DFT results

r²SCAN gives a (010) film of CrAs (~7 Å thick, outermost As replaced by Sb) a net magnetization of 1.5 μB per atom.
PBE predicts that the (11-20) surface of hexagonal CoAg [#187] (film thickness 8.0 Å) has a net magnetization of 0.9 μB per atom.
WC predicts that the (10-10) surface of trigonal Pd5Ni [#164] (film thickness 4.8 Å) has a net magnetization of 0.3 μB per atom.
PW91 predicts that the (0 0 1) surface of beta-Co (film thickness 10.4 Å) has a net magnetization of 1.7 μB per atom.
LDA predicts that a (010) film of TaTiSi2 (≈10-Å-thick layer with the outermost Ta substituted by V, indices in the ordered crystal's lattice basis) has a net magnetization of 0.2 μB per atom.
PBEsol predicts that the (1 0 0) surface of monoclinic RhCo [#12] (film thickness 8.3 Å) has a net magnetization of 1.2 μB per atom.
LDA gives the (3 1 1) surface of face-centered cubic Ni (film thickness 14.5 Å) a net magnetization of 0.6 μB per atom.
HSE06 predicts that LaMn2Ir2As12 [C2/m] has a net magnetization of 0.1 μB per atom.
r²SCAN gives tetragonal La2AlFeO6 [#123] a net magnetization of 0.5 μB per atom.
WC gives the (1 1 1) surface of Cu3Au-type PtNi3 (film thickness 8.4 Å) a net magnetization of 0.6 μB per atom.
r2SCAN+rVV10 predicts that a sheet of rhombohedral MnPSe3 [#148] (2-layer-thick film) (remark: not the ground state) has a net magnetization of 1.0 μB per atom.
PBE predicts that Cu2SeSO8 [Amm2] has a net magnetization of 0.2 μB per atom.
PBE predicts that the (10-10) surface of hexagonal IrCo [#194] (film thickness 9.2 Å) (remark: not the ground state; doubtful) has a net magnetization of 1.0 μB per atom.
vdW-DF2 gives the (11-20) surface of CdMnTe2 [R3m] (4.6 Å film) (remark: not the ground state) a net magnetization of 1.2 μB per atom.
PBEsol gives the (110) surface of Mn2V2O7 [C2/m] (10.0 Å film) a net magnetization of 0.9 μB per atom.
As measured, Fe0.2Co0.8 (alloy) has a saturation moment per atom of 1.95 μB. vdW-DF-cx gives FeCo4 [Immm] a net magnetization of 1.8 μB per atom.
PBEsol predicts that a (100) film of VO2 (about 9 Å thick, with S for the outermost O) has a net magnetization of 0.3 μB per atom.
PBE gives the (0 1 0) surface of orthorhombic FeCoNi [#44] (film thickness 8.8 Å) a net magnetization of 1.7 μB per atom.
rVV10 predicts that a (010) film of TiVS2 (≈12-Å-thick layer with the outermost Ti substituted by Cr, indices in the ordered crystal's lattice basis) (remark: doubtful) has a net magnetization of 0.2 μB per atom.
PBE gives the (001) surface of FeSb2 [Pnnm] (5.0 Å film) a net magnetization of 0.6 μB per atom.
PBEsol gives the (1 1 0) surface of B2 FeRh [#221] (film thickness 12.6 Å) a net magnetization of 2.1 μB per atom.
LDA gives a (010) film of FeCoB2 (about 8 Å thick (on the ordered crystal's own axes), with Ni for the outermost Fe) a net magnetization of 0.1 μB per atom.
r²SCAN predicts that the (110) surface of MnFeB8 [P2/m] (5.0 Å film) has a net magnetization of 0.1 μB per atom.
HSE06 gives alpha-MnSO4 a net magnetization of 0.8 μB per atom.
optB86b-vdW predicts that the (1 1 0) surface of cubic FeAl [#221] (film thickness 10.2 Å) has a net magnetization of 0.6 μB per atom.
PBE predicts that the (1 0 0) surface of tetragonal MgMnGe [#129] (film thickness 9.7 Å) has a net magnetization of 0.8 μB per atom.
rev-vdW-DF2 predicts that a sheet of tetragonal FeTe [P4/nmm] (1 layer) has a net magnetization of 1.0 μB per atom.
PBE gives the (1 0 0) surface of monoclinic NiFe [#12] (film thickness 8.3 Å) a net magnetization of 1.7 μB per atom.
PBEsol predicts that tetragonal RhCoAl2 [#123] has a net magnetization of 0.0 μB per atom.
LDA predicts that rhombohedral Sr3MgIrO6 [#167] has a net magnetization of 0.1 μB per atom.
PBEsol predicts that the (001) surface of K2MnF4 [I4/mmm] (13.1 Å film) has a net magnetization of 0.7 μB per atom.
r²SCAN predicts that Mn2SeSO8 [Amm2] has a net magnetization of 0.8 μB per atom.